## La2Ru (C2/m)
r2SCAN+rVV10 results
abs. cross section per particle volume (small sphere in water, 400–700 nm): 13 μm²/μm³
abs. cross section per particle volume (small sphere in water, 700–1350 nm): 4.5 μm²/μm³

## orthorhombic CuZr₂Si₄ (Cmcm)
r2SCAN results
ε2^inter(0.5 eV): 34
ε2^inter(0.75 eV): 35
ε2^inter(1 eV): 38
ε2^inter(1.25 eV): 29
ε2^inter(1.5 eV): 26
ε2^inter(2 eV): 23

## orthorhombic Ag₂TlKI₄ (I222)
r2SCAN+rVV10 results
K 3p PDOS per atom integrated over occupied states: 6.0
mean energy of the filled potassium 3p states measured from the valence band edge: -13.53 eV
Tl 6s PDOS per atom integrated over occupied states: 2.0
mean energy of the filled thallium 6s states measured from the valence band edge: -4.49 eV
Tl 6p PDOS per atom integrated over occupied states: 1.0
Ag 4d PDOS per atom integrated over occupied states: 9.9

## CdCN3H6I3 (Cc)
HSE06 results
calculated minimum direct energy gap: 3.81 eV
bandgap calculated with spin–orbit coupling (SOC): 3.53 eV
calculated direct band gap with SOC: 3.53 eV

## monoclinic BiAg₂SbTe₄ (P2/m)
r2SCAN+rVV10 results
mean Bader basin volume V_Bader of Ag: 20.9 Å^3
mean Bader basin volume V_Bader of Bi: 26.5 Å^3
mean Bader basin volume V_Bader of Sb: 25.8 Å^3
mean Bader basin volume V_Bader of Te: 33.4 Å^3

## tetragonal InRh₄Sc₅ (P4/mmm)
r2SCAN results
average Bader charge of Sc: 1.54 e
average Bader charge of Rh: -1.65 e
average Bader charge of In: -1.08 e

## triclinic V₂BiO₆ (P1̄)
r2SCAN+U results
modulus of elasticity in shear: 62.6 GPa
E: 161 GPa
transverse contraction ratio: 0.29
density: 6.02 g/cm^3
B: 123 GPa
Ranganathan–Ostoja-Starzewski anisotropy index: 0.69

## Ba2Rh3IrSn4 (P-4m2)
r2SCAN results
Ba 5p PDOS per atom integrated over occupied states: 6.0
barycentre of the filled part of the Ba 5p band referenced to the Fermi energy: -13.33 eV
Rh 4d PDOS per atom integrated over occupied states: 8.6
barycentre of the filled part of the Rh 4d band referenced to the Fermi energy: -2.23 eV
Ir 5d PDOS per atom integrated over occupied states: 8.3
barycentre of the filled part of the Ir 5d band referenced to the Fermi energy: -2.54 eV

## orthorhombic CrV₁₁ (Cmmm)
r2SCAN results
V 3d PDOS per atom integrated over occupied states: 4.0
barycentre of the filled part of the V 3d band referenced to the Fermi energy: -1.40 eV
Cr 3d PDOS per atom integrated over occupied states: 5.2
barycentre of the filled part of the Cr 3d band referenced to the Fermi energy: -1.69 eV

## cubic AgMgSrBa (F4̄3m)
r2SCAN results
first-neighbor distance r(Ba–Ag): 3.59 Å
first-neighbor distance r(Ba–Mg): 3.59 Å
first-neighbor distance r(Sr–Mg): 3.59 Å

## LaBi3Mn4O12 (Pm)
r2SCAN+U results
effective density of states for holes at T = 300 K: 1.5e+20 per cm³
E(VB) − E(VB−1) in the spin channel of the valence-band maximum: 0.36 eV
depth of the opposite-spin valence-band top below the VBM: 0.84 eV

## tetragonal Ir₉NiTi₂ (P4/mmm)
r2SCAN results
DOS at EF: 0.89 per eV per atom

## monoclinic InNiSr₃O₆ (C2/c)
r2SCAN+U results
site-averaged Ni spin moment (incl. induced contributions): 1 Bohr magnetons

## tetragonal Ir₃HfLu₂ (P4/mmm)
r2SCAN results
average Bader charge of Lu: 1.63 e
average Bader charge of Hf: 1.83 e
average Bader charge of Ir: -1.70 e

## hexagonal Sn₂Zr₆P (P6̄2m)
r2SCAN results
real permittivity ε′ at 633 nm: -4.9
imaginary permittivity ε″ at 633 nm: 21

## monoclinic Sn₂P₃O₁₀ (P2₁/m)
r2SCAN results
Sn 5s PDOS per atom integrated over occupied states: 1.4
barycentre of the filled part of the Sn 5s band referenced to the Fermi energy: -5.32 eV
Sn 5p PDOS per atom integrated over occupied states: 1.1
barycentre of the filled part of the Sn 5p band referenced to the Fermi energy: -5.76 eV
P 3p PDOS per atom integrated over occupied states: 1.0
barycentre of the filled part of the P 3p band referenced to the Fermi energy: -7.41 eV